DFT results

## rhombohedral SrPd2In (R-3m, rhombohedral), (10-10) slab, 8.0 Å film
HSE06 results
calculated energy band gap: 0.00 eV

## trigonal Co2Ag3Cu (P3m1, trigonal), (11-20) slab, 4.0 Å film
HSE06 results
calculated energy band gap: 0.00 eV

## monoclinic LaY5PSb5 (Cm, monoclinic)
PBEsol results
calculated energy band gap: 0.00 eV

## cubic Sr2Rh (Fm-3m, cubic), (3 1 1) slab, 10.9 Å film
PBEsol results
calculated energy band gap: 0.00 eV

## orthorhombic Mg3LaY2Ir3 (Amm2, orthorhombic), (0 1 0) slab, 12.5 Å film
mBEEF results
calculated energy band gap: 0.00 eV

## rhombohedral Zr3TaTe8 (R-3m, rhombohedral), atomically thin sheet, 2 layers
r2SCAN+SOC results
calculated energy band gap: 0.00 eV

## MoRu2 (P63/mmc), (0001) surface, 13.0 Å film
HSE06 results
calculated energy band gap: 0.00 eV

## orthorhombic MgY2 (Cmcm, orthorhombic), (0 0 1) slab, 8.1 Å film
HSE06 results
calculated energy band gap: 0.00 eV

## orthorhombic Al2Se2Te (Immm, orthorhombic)
r²SCAN results
calculated energy band gap: 0.23 eV

## monoclinic ScPb2BiO6 (P2_1/c, monoclinic), (0 1 0) slab, 8.8 Å film
HISS+SOC results
calculated energy band gap: 2.92 eV

## tetragonal NbRh2Al3 (P4/mmm, tetragonal), (1 1 0) slab, 4.2 Å film
PBEsol results
calculated energy band gap: 0.00 eV

## trigonal In3PSb2 (P-3m1, trigonal)
r²SCAN results
calculated energy band gap: 0.00 eV

## tetragonal Sr2ZnO2I2 (I4/mmm, tetragonal), atomically thin sheet, 3 layers
HISS+SOC results
calculated energy band gap: 3.85 eV

## rhombohedral Ca2AsI (R-3m, rhombohedral), (11-20) slab, 6.5 Å film
HISS+SOC results
calculated energy band gap: 1.44 eV

## rhombohedral Ti3Cu2AgS8 (R-3m, rhombohedral)
HISS+SOC results
calculated energy band gap: 0.00 eV

## monoclinic Ba2IrCuS5O (Cm, monoclinic)
PBEsol+DMFT results
calculated energy band gap: 0.00 eV

## triclinic AgBSe2 (P-1, triclinic), atomically thin sheet, 1 layer
GW (G0W0@r2SCAN) results
calculated energy band gap: 3.45 eV

## monoclinic TiAlV2C4 (C2/m, monoclinic), (0 1 0) slab, 5.9 Å film
HSE06 results
calculated energy band gap: 0.00 eV

## InSb-IV (Cmcm)
HSE06 results
calculated energy band gap: 0.00 eV
measured: InSb (cubic, F-43m): band gap 0.18 eV (300 K)

## orthorhombic LiLuRhSb (Imm2, orthorhombic)
WC results
calculated energy band gap: 0.61 eV

## Mg5In4Al (P4/mmm), (110) surface, 8.9 Å film
HSE06 results
calculated energy band gap: 0.00 eV

## Ta2S3, (110) thin film, about 11 Å thick
PBEsol results
calculated energy band gap: 0.00 eV

## orthorhombic ordered Hf0.5Ti1.5Ge (Fmm2, orthorhombic)
rev-vdW-DF2 results
calculated energy band gap: 0.00 eV

## cubic tricopper germanide (Pm-3m, cubic), (3 1 1) slab, 11.0 Å film
HISS results
calculated energy band gap: 0.00 eV